Calculated properties

In4TiZr5 [P4/mmm]
functional: r²SCAN
elastic modulus c11: 167 GPa
elastic modulus c12: 51.4 GPa
elastic modulus c13: 79.8 GPa
elastic modulus c33: 140 GPa
elastic modulus c44: 78.3 GPa
elastic modulus c66: 15.1 GPa

Ga5Co8Fe3 [R-3m]
functional: r²SCAN
elastic modulus c11: 352 GPa
elastic modulus c12: 124 GPa
elastic modulus c13: 94.0 GPa
elastic modulus c33: 381 GPa
elastic modulus c44: 81.6 GPa
elastic modulus c14: 44.0 GPa

Zr2Hf2O [P4/mmm]
functional: r²SCAN
elastic modulus c11: 216 GPa
elastic modulus c12: 89.1 GPa
elastic modulus c13: 104 GPa
elastic modulus c33: 213 GPa
elastic modulus c44: 94.8 GPa
elastic modulus c66: 94.4 GPa

CrZnY2O6 [P-1]
functional: r2SCAN+U
elastic modulus c44: 57.2 GPa
elastic modulus c55: 73.4 GPa
elastic modulus c66: 71.7 GPa
elastic modulus c14: -22.4 GPa
elastic modulus c15: -10.2 GPa
elastic modulus c16: 24.2 GPa

SnCdCu2S4 [Pmn21]
functional: r²SCAN
elastic modulus c11: 110 GPa
elastic modulus c12: 56.0 GPa
elastic modulus c13: 45.1 GPa
elastic modulus c22: 104 GPa
elastic modulus c23: 46.5 GPa
elastic modulus c33: 131 GPa

Pd4RuTi3 [P4/mmm]
functional: r²SCAN
elastic modulus c11: 247 GPa
elastic modulus c12: 186 GPa
elastic modulus c13: 150 GPa
elastic modulus c33: 248 GPa
elastic modulus c44: 75.7 GPa
elastic modulus c66: 102 GPa

VRb2Br6 [Immm]
functional: r2SCAN+U+rVV10
elastic modulus c11: 35.0 GPa
elastic modulus c12: 6.8 GPa
elastic modulus c13: 13.3 GPa
elastic modulus c22: 33.9 GPa
elastic modulus c23: 13.5 GPa
elastic modulus c33: 26.3 GPa

KScP2O7 [P21/c]
functional: r²SCAN
elastic modulus c46: 0.4 GPa

Mn4Cu3SrO12 [Im-3]
functional: r2SCAN+U
elastic modulus c11: 416 GPa
elastic modulus c12: 111 GPa
elastic modulus c44: 116 GPa

Ga2Au2MgLa [P-3m1]
functional: r²SCAN
elastic modulus c11: 171 GPa
elastic modulus c12: 85.2 GPa
elastic modulus c13: 49.0 GPa
elastic modulus c33: 123 GPa
elastic modulus c44: 32.9 GPa
elastic modulus c14: 5.9 GPa

Ba5Ge4 [C2/m]
functional: r²SCAN
elastic modulus c11: 37.8 GPa
elastic modulus c12: 25.9 GPa
elastic modulus c13: 17.1 GPa
elastic modulus c22: 64.4 GPa
elastic modulus c23: 18.6 GPa
elastic modulus c33: 47.4 GPa

AgCs3O2 [Pnnm]
functional: r2SCAN+rVV10
elastic modulus c11: 26.6 GPa
elastic modulus c12: 23.6 GPa
elastic modulus c13: 18.9 GPa
elastic modulus c22: 36.9 GPa
elastic modulus c23: 21.1 GPa
elastic modulus c33: 37.8 GPa